DFT results

According to ωB97X-D3(BJ), gaseous As(NH2)(NHtBu)2⁺ (doublet, cation of: aminobis(tert-butylamino)arsine) has a centre-to-ligand As–N distance of 1.797 Å, a narrowest N–As–N angle of 102 ° and a maximum N–As–N valence angle of 104 °.